crystal  symmetry  theory  result  expt.
Rb2O  R-3m  vdW-DF3-opt2  ρ_calc 3.68 g/cm3; energy relative to competing phases 34 meV atom⁻¹  Rb2O (fluorite, Fm-3m): density = 4.05 g/cm³ (X-ray)
NbVF6  P-1, No. 2  DFT (HSE06)  bandgap of the HSE06 calculation used as input to G0W0 1.75 eV  -